First-principles data

IGZO (P2/m), platinum atom occupying a gallium lattice site, Ga and Zn ordered in rows, charge 0, spin 1/2, about Cs symmetry, nucleus: Pt with 5 O at 2.02 to 2.18 Å, part of the defect and with the most spin
functional: DD-PBE0 on HSE06 geometries
remark: transition-metal guests' couplings missed their lab check; much of the isotropic part may be the PAW potential's error; the orbital term is left out, and may be large
isotropic hyperfine interaction a_iso with platinum-195: 1011 MHz